First-principles data

diamond-cubic Ge in Fd-3m, N on Ge's site next to Sn on Ge's site, net spin 0 μB at charge +1 and 1 μB at charge 0 | HISS (remark: this method missed its lab check) | ε(1+/0) − E_v: 0.59 eV | E_c − ε(1+/0): 0.48 eV
gallium zinc oxide (amorphous, 1 Ga per 1 Zn), H atom (neighbours Zn at 1.67 Å (which has 3 O), Zn at 1.82 Å (3 O); nearest O at 2.52 and 2.82 Å) at an O vacancy holding one H (charge 0; as H on metal; the missing O was bonded to 1 Ga and 3 Zn; nearest metals Zn at 1.8 Å, Zn at 1.9 Å, Ga at 1.9 Å, Ga at 2.9 Å and Zn at 3.0 Å) | LAK on r2SCAN geometries (remark: not checked against measurements; a learned potential made the glass; it may ionize in a larger cell; this form is never the stable one in HSE06) | isotropic ¹H HFCC: 165 MHz | ¹H HFCC (smallest-magnitude principal component): 160 MHz | A_mid(¹H) (hyperfine principal value of intermediate magnitude): 162 MHz | ¹H hyperfine coupling tensor principal component (largest in magnitude): 173 MHz
a shorted capacitor of tetragonal (P42/nmc) ZrO2 (100) between Pt(110) electrodes, 8 cation planes thick, clamped to the polar phase's lattice, pseudocubic indices, fourfold axis in the plane along the polar phase's long axis, fcc Pt strained to fit the film, abrupt single-domain model | PBEsol on r2SCAN+rVV10 geometries (remark: the same calculation in HSE06 missed its lab check; the electrode is strained by up to 5.3%; an electrode reconstructed) | Schottky barrier for electrons, averaged over the two electrodes: 1.65 eV | hole Schottky barrier φ_p (top and bottom interface average): 2.36 eV
adsorbate-free ZrN(100), ordered monolayer of the carboxylic acid C7H6O2 (R-COOH → RCOO* + ½ H2, R = phenyl), 3.82 molecules per nm², 2 per cell | rev-vdW-DF2 (remark: this kind of calculation missed its lab check; such tilts were far too large) | average tail tilt angle from the surface normal: 0.0 degrees
interstitial oxygen near the interface between amorphous La₂O₃ and the underlying amorphous SiO₂, 2.7 Å into the amorphous La2O3 from interface 1, bonded to 2 La + 1 O at charge 0, bonded to 3 La + 1 Si at charge -2 | HSE06 (remark: one site in one model; this method missed its lab check) | one third of the trace of the 17O hyperfine tensor A, atom with the most spin, charge state -1: -46.2 MHz
3C-SiC in F-43m, Na on C's site, charge +2, 1 unpaired electron, Na relaxed off the site, no free-carrier scattering, 1e20 defects/cm³ | PBEsol (partly with r2SCAN force constants) + T-matrix and Boltzmann transport (remark: the same calculation in r2SCAN missed its lab check on dopants that give free carriers; the defect's scattering is probably a little low; leaves out scattering by the defect's spin or reorientation; from a small supercell, whose images affect the defect strongly; rough, as an atom is too loosely held to be harmonic) | phononic thermal conductivity k_ph at 200 K: 224 W m⁻¹ K⁻¹ | phononic thermal conductivity k_ph at 400 K: 132 W m⁻¹ K⁻¹ | phononic thermal conductivity k_ph at 600 K: 97.3 W m⁻¹ K⁻¹
gaseous Zn(NMe2), name: (dimethylamido)zinc | binary-encounter-Bethe (BEB) theory on Hartree-Fock orbitals with an ωB97M-V threshold (remark: this method missed its lab check) | peak electron-impact TICS: 11.1 Å²
titanium in P6₃/mmc, no. 194, freestanding 0.93-nm-thick (0001)-oriented thin film, 4 atomic layers, 300 K, current along [1-100] | RPBE on rescaled r2SCAN geometries (remark: not checked against measurements; the relaxation wasn't fully converged; functionals differ widely on its moments) | ballistic conductance per unit width G/W: 9.46 G₀/nm | ballistic Landauer conductance per cross-sectional area G/A: 0.782 ×10¹⁵ S/m² | ballistic conductance per unit area relative to bulk: 1.30 | (σ/τ)/(σ/τ)_bulk at equal constant τ: 0.960 | majority-spin fraction of the ballistic conductance: 49 %
anion-doped polar o-Hf₀.₅Zr₀.₅O₂ with 3.12% of the anion sites occupied by N and 1.56% of the O sites vacant as charge compensation, (111) film at 0% biaxial strain, one quasi-random Hf16Zr16O61N2 cell | PBEsol (remark: not checked against measurements) | mean static k value at fixed strain: 24.1 | out-of-plane static relative permittivity of the film, strain-clamped: 24.0 | average ion-clamped dielectric constant ε_∞: 5.41 | clamped static relative permittivity along a (long axis): 21.4 | low-frequency dielectric constant along [010], clamped cell: 25.8 | clamped static relative permittivity along the polar axis c: 25.1
the aqueous cleavage of the Si-O bond of SiF3-OSi(OH)3 (a cluster model of SiO2) by water, no further explicit waters, etchant at 1 mol/L, associative path | PBE0-D3(BJ)/SMD//B3LYP-D4 (remark: this method missed its lab check) | largest free energy barrier at 25 °C measured from the reactants or any preceding minimum: 112.3 kJ mol⁻¹ | log10 of the pseudo-first-order Eyring rate constant per bond in s⁻¹ at 25 °C in pure water: -6.9
aminated (001)-oriented monoclinic HfO₂ with surface densities of 3.8 nm⁻² for bridging NH₂ and 3.8 nm⁻² for bridging OH, C atom (bonded to H and 2 C; one of 3 alike) of intact adsorbed pyridine, coverage 0.95 per nm² | HSE06 ΔSCF on r2SCAN+rVV10 geometries (remark: its lab check passed, but had no case like this; the surface is metastable, as it has a lower form; less sure, as electrons probably drifted into a level that the hole pulls down) | E_B(C 1s) (adsorbate-free surface E_vac = 0, calibrated to one experimental line): 290.39 eV
CCH₂CCHCHCC(ads) on Ir(100) | optB88-vdW//rev-vdW-DF2 (remark: the same calculation in rev-vdW-DF2 missed its lab check) | ΔE_f [CH₄(g)/H₂(g) reference]: 6.20 eV
second transition state in the aqueous cleavage of the Si-O bond of Si(OH)3-OSi(CH3)3 (a cluster model of a silylated oxide or low-k film) by HF2⁻, 3 further explicit waters, etchant at 1 mol/L, associative path; at this point: Si-O breaks | B3LYP-D4/C-PCM | Si-O bond distance (bond to the leaving group): 2.228 Å | abs(ν_imag): 116 cm⁻¹
amorphous In-Ga oxide (In:Ga = 1:5), Ga atom (neighbours O at 1.83, 1.97, 1.99, 2.00, 2.08 and 2.26 Å; nearest metal Ga at 2.83 Å; 2.69 Å from the defect) at interstitial H (charge +1; as a hydroxyl; nearest metals Ga at 2.4 Å, Ga at 2.6 Å, Ga at 2.7 Å, In at 2.8 Å and In at 2.9 Å) | LAK on r2SCAN geometries (remark: such values missed their lab check; a learned potential made the glass) | C_Q(⁷¹Ga): 27.6 MHz | quadrupole asymmetry parameter η: 0.74
reaction Rh(cod)(Cp)* → Rh(Cp)* + cod* on Rh(111) precovered with 7.6 CO per nm², 1.57 nm² cell, cod: 1,5-cyclooctadiene | RPBE//rev-vdW-DF2 (remark: the barrier may be too high, as the path starts above the reactants' lowest state; any barrier to entering the layer is left out; DFT didn't follow the whole path) | apparent activation barrier, referenced to the gas-phase reactant: 3.29 eV
amorphous In-Ga-Zn oxide (In:Ga:Zn = 1:2:1), O atom (bonded to 2 Ga and 2 Zn at 1.93 to 2.15 Å), defect-free, quenched sample 7 | HSE06 on r2SCAN geometries (remark: such values missed their lab check; a learned potential made the glass) | ¹⁷O quadrupolar coupling constant C_Q: -4.31 MHz
hydroxylated (001) surface of anatase TiO₂ with 4.7 terminal OH groups per nm², C atom (bonded to N and 2 C; C-N 1.37 Å, C-C 1.40 to 1.41 Å) of intact adsorbed benzotriazole, coverage 0.78 per nm² | r2SCAN ΔSCF on r2SCAN+rVV10 geometries (remark: its lab check passed, but had no case like this; the real surface's full reconstruction is left out) | E_B(C 1s) (adsorbate-free surface E_vac = 0, calibrated to one experimental line): 291.25 eV
elemental silicon, substitutional Pt paired with substitutional Te (Pt(Si)–Te(Si)), in its lowest form at each charge | r2SCAN | ε(2+/1+) − E_v: 0.10 eV | pressure coefficient of the energy separation from the VBM up to the (+2/+1) level: -1 meV/GPa | shift per unit pressure of the (+2/+1) trap depth measured from the conduction band edge, E_C − E_T: -17 meV/GPa
hydroxylated α-Al₂O₃(0001) surface with 15.3 bridging OH groups per nm², Co atom (in C5H5Co; bonded to 5 C, and to 3 O of the surface) of the adsorbed product of the step O-H* + CoCp2 → O-Co(C5H5)* + CpH, coverage 0.73 per nm² | r2SCAN on r2SCAN+rVV10 geometries (remark: the program warned about the relaxation's electronic state; the product may have lower forms; less sure, as electrons probably drifted into a level that the hole pulls down) | Bader charge of Co with the core hole (hole charge included): 0.99 e | Co local magnetic moment (spin part, with core hole): 1.42 μ_B | gain in QTAIM electron population of the adsorbate due to the core hole (exaggerates the charge transfer): 0.60
single Mg adatom on the Pt(111) surface | transition-state theory on r2SCAN+rVV10 (remark: this method missed its lab check on barriers; the program warned about an electronic state) | per-path rate constant for hopping in the lowest-barrier direction at 25 °C: 1.2e+10 s⁻¹ | per-path rate constant for hopping in the lowest-barrier direction at 100 °C: 3.8e+10 s⁻¹ | per-path rate constant for hopping in the lowest-barrier direction at 250 °C: 1.4e+11 s⁻¹
gaseous W(CH3C(CH2)(CH3)N)((CH3)3CN)(N(CH3)2)2 | ωB97M-V//ωB97X-D3(BJ) | multiplicity of the electronic ground state: 2
amorphous Ga₂O₃, Ga atom (bonded to 5 O; 3.73 Å from the defect) at interstitial H (charge +1; as a hydroxyl; nearest metals Ga at 2.3 Å, Ga at 2.6 Å, Ga at 2.7 Å, Ga at 2.7 Å and Ga at 2.9 Å) | HSE06 on r2SCAN geometries (remark: such values missed their lab check; a learned potential made the glass) | C_Q(⁷¹Ga): -11.9 MHz
rutile tin(IV) oxide, Cr at the Sn position (Cr(Sn)), charge 0, spin 1, about D2h symmetry, nucleus: O with 3 Sn at 2.05 to 2.07 Å, 3.8 Å from the atom with the most spin, mean of 4 alike | HSE06 | spin-up minus spin-down p occupation in the atom's PAW sphere: 0.003 electrons
aluminium nitride, interstitial N paired with interstitial N (Nᵢ–Nᵢ), charge +1, C1 symmetry, local vibrational mode: the 3rd highest of 3, shared by the defect's N and N | r2SCAN | harmonic frequency ω: 1100 cm⁻¹ | harmonic wavenumber ν̃ with both of the defect's nitrogen-14 atoms replaced by nitrogen-15: 1077 cm⁻¹ | harmonic wavenumber ν̃ with one nitrogen-14 atom 1.40 Å from the defect's nitrogen replaced by nitrogen-15: 1088 cm⁻¹